Simulation summary

At the optB88-vdW//rev-vdW-DF2 level, Ir(CH2CHCH2)(CO)3(ads) → Ir(CH2CHCH2)(CO)2(ads) + CO(ads) on O-covered Ir(111), initial O coverage 7.4 atoms nm⁻² (simulation cell of 1.61 nm² in the surface plane) (remark: the same calculation in rev-vdW-DF2 missed its lab check on clean surfaces' barriers; a ligand is bound by another atom than usual; an adsorbed state may be short-lived) shows an Ea from the adsorbed reactant of 0.05 eV. According to RPBE//rev-vdW-DF2, SiH3CH3* → CH3* + SiH3* on Ni-precovered, Si-terminated NiSi2(111) (15.6 Ni/nm²) (simulation cell of 1.15 nm² in the surface plane) has an Ea from the adsorbed reactant of 0.91 eV, a reverse activation barrier from the separately adsorbed products of 0.53 eV and a transition-state energy relative to the gas-phase reactant of 0.05 eV. According to r²SCAN+rVV10//rev-vdW-DF2, the reaction CH3OH* → CH3* + OH* on Mo(110) precovered with 1.1 PhMe per nm² (simulation cell of 1.75 nm² in the surface plane) (remark: the same calculation in rev-vdW-DF2 missed its lab check on clean surfaces' barriers) has an Ea from the adsorbed reactant of 0.90 eV and a reverse activation barrier from the separately adsorbed products of 3.09 eV. At the r²SCAN+rVV10//rev-vdW-DF2 level, the reaction Hf(NH2)Cp2Cl2* → Hf(NH2)Cp2Cl* + Cl* on Hf/N-terminated HfN(100) (remark: the same calculation in rev-vdW-DF2 missed its lab check; an adsorbate's ring lies on the surface, and has nearly left its metal) shows an Ea from the adsorbed reactant of 0.53 eV. According to optB88-vdW//rev-vdW-DF2, the reaction Rh(CH2CHCHCH2)(Cp)* → Rh(cyclo[CCHCHCHCH])(CH2CHCHCH2)* + H* on Rh(100) (remark: the same calculation in rev-vdW-DF2 missed its lab check; an adsorbate's ring lies on the surface, and has nearly left its metal; it probably has a faster way to split) has an Ea from the adsorbed reactant of 0.51 eV. At the rev-vdW-DF2 level, the elementary step Cu(dmap)2* → Cu(CH3N(CH3)CH2CH(CH2)O)(dmap)* + H* over Al-terminated θ-phase CuAl2(001) carrying 5.5 C2H5 nm⁻² (1.83 nm² cell, dmap: 1-dimethylamino-2-propoxide) (remark: this method missed its lab check on clean surfaces' barriers; the surface itself rearranges; the layer rearranges into a higher form than its reference, and a lower one may exist; an adsorbed state may be short-lived; it may split as it lands) shows an Ea from the adsorbed reactant of 1.52 eV. At the rev-vdW-DF2 level, the reaction AlH2(hfac)* → AlH2* + hfac* on Al/Cu-terminated η2-CuAl(001) (axes b < c < a) (hfac: hexafluoroacetylacetonate) (remark: this method missed its lab check; only an estimate, as no saddle converged) shows an Ea from the adsorbed reactant of 1.27 eV and a transition-state energy relative to the gas-phase reactant of -2.10 eV. According to r²SCAN+rVV10//rev-vdW-DF2, AlH(CH3)2(ads) → AlH(CH3)(ads) + CH3(ads) on mixed-terminated (Al/Ru) RuAl(110) (remark: the same calculation in rev-vdW-DF2 missed its lab check; it probably has a faster way to split; the saddle is mainly another motion than the bond's breaking; the slab's lower magnetic state isn't used) has an Ea from the adsorbed reactant of 0.07 eV and a transition-state energy relative to the gas-phase reactant of -3.13 eV. At the optB88-vdW//rev-vdW-DF2 level, the elementary step Co(CH3N(CH2)CH2CH2N(CH3)CH3)(ads) → Co(ads) + CH3N(CH2)CH2CH2N(CH3)CH3(ads) on the mixed Co/Si-terminated CoSi2(110) surface (remark: the same calculation in rev-vdW-DF2 missed its lab check; an earlier saddle may be higher) shows an Ea from the adsorbed reactant of 0.52 eV. According to optB88-vdW//rev-vdW-DF2, Ta(N(CH3)2)5(NH3)(ads) → Ta(N(CH3)2)5(ads) + NH3(ads) on the N-terminated ε-TaN(10-11) surface (remark: the same calculation in rev-vdW-DF2 missed its lab check) has an Ea from the adsorbed reactant of 0.21 eV. According to rev-vdW-DF2, H transfer from adsorbed CH2C to the Mo/Si-terminated tetragonal MoSi2(110) surface to give CHC* and H* (remark: this method missed its lab check; a much lower path may exist) has an Ea from the adsorbed reactant of 1.60 eV. According to rev-vdW-DF2, the reaction Ru(tmm)(CO)3* → Ru(tmm)(CO)2* + CO* on Ru(0001) precovered with 7.5 CO per nm² (1.59 nm² cell, tmm: trimethylenemethane) (remark: this method missed its lab check on clean surfaces' barriers; an earlier saddle may be higher) has an Ea from the adsorbed reactant of 0.05 eV and a transition-state energy relative to the gas-phase reactant of -2.66 eV.